Task: estimate the HSE result for monoclinic Hf2TiO6 [C2/m].
Answer: calculated smallest direct gap 4.79 eV

Q: What does HSE give for monoclinic Pt2Br3F5 [P2/c]?
A: The calculated smallest direct gap is 2.35 eV and the calculated band gap with SOC is 2.32 eV.

Task: estimate the HSE result for cubic Cs3BiSe3 [P213].
Answer: calculated smallest direct gap 2.84 eV and calculated band gap with SOC 2.54 eV

Task: estimate the HSE result for Ca15PoS14 [P-3m1].
Answer: calculated smallest direct gap 2.07 eV and calculated band gap with SOC 0.21 eV